Formula  Space group  Case  Theory  True stress at 1% tensile strain [GPa]  True stress at 2.5% tensile strain [GPa]  True stress at 5% tensile strain [GPa]  True stress at 7.5% tensile strain [GPa]  True stress at 10% tensile strain [GPa]  True stress at 12.5% tensile strain [GPa]
GaN  No. 186  periodically ordered alloy containing 1 Sc_Ga per 6 Ga lattice sites, wurtzite-type, uncharged Ga5ScN6 cell in space group P31m, [0001] tensile loading with all other stresses relaxed to zero  RPBE  2.38  5.94  11.7  16.9  21.0  22.9
Ge  No. 227  periodically ordered alloy containing 1 Si_Ge per 8 Ge lattice sites, cell formula Ge7Si, SG P-43m, charge 0, tensile axis [111], other σ_ij = 0  RPBE  1.19  2.82  5.56  7.73  9.53  10.9